Computed values

Compound, Space group, Theory, Remark, Heat of formation [eV/atom]
CuLuPdSn, F-43m, hybrid DFT (HSE06), -, -0.8
InNi4Sc, Cmmm, hybrid DFT (HSE06), -, -0.2
Bi2CaS4, R-3m, DFT (LDA), -, -1.0
Hf2S3Se3Ti, R3, DFT (r2SCAN), doubtful: it includes the strain energy of another functional's geometry, -1.6
Pb3Hg2Se2Te3, R3m, DFT (PBEsol), -, -0.3
AgTa2W2, I4/mmm, DFT (PBEsol), -, 0.2
Br2Cl2KNa2Tl, P2/m, SCAN, doubtful: it includes the strain energy of another functional's geometry, -1.8
B4CoNi5Sc2, Cmmm, MACE-MPA-0 (machine-learned potential), -, -0.5
AlMoNiTi, F-43m, DFT (r2SCAN), -, -0.2
Mg3Ni5PdSb3, Imm2, GAM, -, -0.3
ordered In0.25Ga0.5Al0.25, P4/mmm, DFT (r2SCAN), -, 0.2
RbYIn2F6, R3, DFT (LDA), doubtful: it includes the strain energy of another functional's geometry, -2.9